Computed values

compound, space group, method, remark, result
SrPdF6, "Fm-3m, cubic", GGA-PBEsol, doubtful, directional harmonic mean hole mass ⟨1/mh*⟩⁻¹ 5.521 m_e
Cd5ZnS4Se2, "Pmm2, orthorhombic", LDA, -, directional harmonic mean hole mass ⟨1/mh*⟩⁻¹ 0.221 m_e
BaCa2O3, Immm, r2SCAN+rVV10, doubtful, directional harmonic mean hole mass ⟨1/mh*⟩⁻¹ 0.853 m_e
Al5As4Sb, "I-4m2, tetragonal", optB88-vdW, doubtful, directional harmonic mean hole mass ⟨1/mh*⟩⁻¹ 0.252 m_e
Pb2SnSSe2, "Imm2, orthorhombic", mBEEF, -, directional harmonic mean hole mass ⟨1/mh*⟩⁻¹ 0.119 m_e
ScTlSnBr6, "P312, trigonal", GGA-PBEsol, -, directional harmonic mean hole mass ⟨1/mh*⟩⁻¹ 2.280 m_e; Voigt–Reuss–Hill shear modulus 4.82 GPa; E_VRH 13.13 GPa; elastic stiffness constant C11 30.63 GPa; elastic stiffness constant C12 22.30 GPa
NaGeAs, "R3m, rhombohedral", GGA-PBEsol, doubtful: the gap is so narrow that the bands may be inverted, directional harmonic mean hole mass ⟨1/mh*⟩⁻¹ 0.363 m_e
B2CSe, "I-42d, tetragonal", GLLB-SC, -, directional harmonic mean hole mass ⟨1/mh*⟩⁻¹ 0.346 m_e
BeZn3SSe3, "P3m1, trigonal", GGA-PBEsol, -, directional harmonic mean hole mass ⟨1/mh*⟩⁻¹ 0.344 m_e; Voigt–Reuss–Hill shear modulus 33.39 GPa; E_VRH 86.54 GPa; elastic stiffness constant C11 115.3 GPa; elastic stiffness constant C12 50.73 GPa
Ba2TeSe2S, P1, optB88-vdW, doubtful: the gap is so narrow that the bands may be inverted, directional harmonic mean hole mass ⟨1/mh*⟩⁻¹ 1.029 m_e
Al6P2As3Sb, P3m1, MS1, -, directional harmonic mean hole mass ⟨1/mh*⟩⁻¹ 0.302 m_e
Na2Li4AsSb, "Pmm2, orthorhombic", r²SCAN, -, directional harmonic mean hole mass ⟨1/mh*⟩⁻¹ 0.396 m_e